formula, space group, case, method, remark, result
NiS3Sr, "P6_3/mmc, hexagonal", -, PET-MAD-S 1.6 (machine-learned potential), -, volume per atom 19.9 A^3/atom
Na2SbScTe4, "P2/m, monoclinic", -, HSE06+SOC, -, calculated largest energy gap near the Fermi level 1.347 eV; calculated energy of the lowest unoccupied state relative to the highest occupied state 1.347 eV
Cu2PdPt8, "P-1, triclinic", "neutral B interstitial, 33 atoms/cell", vdW-DF3-opt1, -, density of states within about 0.4 eV of the Fermi energy 1.073 states/eV per atom
AlGaN4Sc2, "C2/m, monoclinic", "neutral Al-on-Sc antisite defect, 32-atom host supercell, chemical potentials taken from the elemental phases", r2SCAN, -, formation energy E_f 1.73 eV
Ag3IrY4, "P4/mmm, tetragonal", "(110) facet, t_film = 4.9 Å", r²SCAN+rVV10, -, work function Φ 3.22 eV
NiSe6Ta2, "C2/m, monoclinic", -, r²SCAN+D3(BJ), -, volume per atom 21.7 A^3/atom
PtRu, "P4/nmm, tetragonal", "neutral Pt vacancy, 36 atoms/cell", r2SCAN, -, mean radial displacement of the defect's first coordination shell (positive outward) -0.046 Å; maximum host-atom displacement 0.094 Å
Co4Ir3, "I4/mmm, tetragonal", "(001) facet, t_film = 12.2 Å", r2SCAN, -, mean distance to the closest neighbouring atom 2.491 Å; extent of the slab's atomic coordinates along the surface normal 9.679 Å; shortest interatomic contact 2.462 Å
AgAl3CuPt, "Pmm2, orthorhombic", "neutral Al vacancy (site 1 of 3), 24-atom host supercell, chemical potentials taken from the elemental phases", HSE06, doubtful: it includes the strain energy of another functional's geometry, formation energy E_f 2.31 eV
GaCl, C2/m, "neutral Cl-on-Ga antisite, 32-atom cell", r²SCAN+D3(BJ), doubtful, total magnetic moment per cell 0.496 Bohr magnetons; maximum local spin moment 0.058 Bohr magnetons
TiMnAl2, P4/mmm, "(110) surface, 5.9 Å film", SOGGA, -, total magnetic moment per atom 0.63 μB per atom
TiPo, P63/mmc, -, PBEsol, -, density of states within about 0.2 eV of the Fermi energy 0.683 states/eV per atom; average vF 2.080 10⁵ m/s
B2TiW, "Pmc2_1, orthorhombic", "(010) facet, t_film = 4.5 Å", HISS, doubtful: it includes the strain energy of another functional's geometry, specific surface energy 4.43 J/m2
AuPd2Te6, "P-31m, trigonal", "neutral H interstitial, 27 atoms/cell", SOGGA11, "doubtful: the cells may differ in a second way, such as a distortion that only some of them made, so their differences needn't come from the stated change", density of states within about 0.4 eV of the Fermi energy 0.501 states/eV per atom
Ir3Ti2V, "P4/mmm, tetragonal", "(101) facet, t_film = 11.0 Å", LDA, -, density of states within about 0.2 eV of the Fermi energy 0.747 states/eV per atom
Au2Ga2SnSr, "P-3m1, trigonal", "(11-20) facet, t_film = 6.8 Å", r2SCAN, -, calculated energy gap 0.00 eV
Sc4Au3In, R-3m, -, PBEsol, -, wavenumber of the lowest-lying optical phonon at the Brillouin zone centre (negative if imaginary) 24.53 1/cm
O4Sc2Zn, "Fd-3m, cubic", "Zn-site In, 1-in-4 replacement", r²SCAN+D3(BJ)-ATM, -, ΔE_sub 1.52 eV
NbW4Zr, "F-43m, cubic", "W-site Fe, 1-in-16 replacement", HSE06, -, density of states within about 0.4 eV of the Fermi energy 0.449 states/eV per atom
IrLaNi2, "R3m, rhombohedral", "(11-20) facet, t_film = 6.3 Å", HSE06, doubtful: it includes the strain energy of another functional's geometry, specific surface energy 1.67 J/m2
BiCl6CsPb, "P312, trigonal", -, PET-OMat-S (machine-learned potential), -, VRH shear modulus G 4.24 GPa; Young's modulus (Voigt–Reuss–Hill average) 11.26 GPa; stiffness matrix element C11 20.21 GPa; stiffness matrix element C12 12.88 GPa; stiffness matrix element C13 6.85 GPa; stiffness matrix element C33 12.01 GPa
TlPS3, Immm, "(110) surface, 20.5 Å film", optB88-vdW, -, electron affinity 4.03 eV
HfTe8TiZr2, "P2/m, monoclinic", -, rVV10, -, density of states within about 0.4 eV of the Fermi energy 0.433 states/eV per atom
MgSnZr6, "P-6m2, hexagonal", "Zr-site Sc (site 1 of 2), 1-in-18 replacement", SevenNet-0 (machine-learned potential), -, ΔE_sub -0.14 eV